formula  symmetry  system  functional  result
SrGa₄O₇  C2/c, #15  Ca replacing Ga (site 2 of 2), 1 out of 8  HISS  calculated energy gap between occupied and unoccupied states 3.064 eV; total magnetic moment per cell 1 Bohr magnetons; maximum local spin moment 0.822 Bohr magnetons
W3MoS3Te5  P1  neutral H interstitial, 24-atom cell  vdW-DF-cx  calculated energy gap between occupied and unoccupied states 0.000 eV
In5GaSe4S2  P3m1  neutral In vacancy (site 3 of 5), 36-atom cell  r2SCAN+rVV10  calculated energy gap between occupied and unoccupied states 0.000 eV
In₇GaTe₈  C2, #5  Sn replacing In (site 5 of 5), 1 out of 14  HSE06  calculated energy gap between occupied and unoccupied states 0.000 eV